Simulation summary

| crystal | case | functional | nearest-neighbour Ni–Mo spacing (minimum) [Å] | net Bader charge of the Ni solute atom [e] | normal expansion relative to the clean grain boundary [Å] |
|---|---|---|---|---|---|
| bcc-Mo Σ5 (001) twist grain boundary containing Ni | substituting for Mo, 2.01 solute atoms per nm² | r²SCAN | 2.49 | -0.65 | -0.09 |